the gas-phase ligand-exchange reaction Nb(CH₃)₃F₂ + Al(CH₃)₃ → Nb(CH₃)₄F + Al(CH₃)₂F was studied in PW6B95-D3(BJ)//ωB97X-D3(BJ) (remark: not checked against measurements), where its reaction enthalpy at 298 K equals 31.3 kJ/mol.

Within r²SCAN-D4//ωB97X-D3(BJ), the gas-phase ligand exchange NbH3Cp2 + Al(CH3)3 → NbH3(CH3)Cp + Al(CH3)2Cp (remark: not checked against measurements) is found to have a reaction enthalpy at 298 K of 205.2 kJ/mol.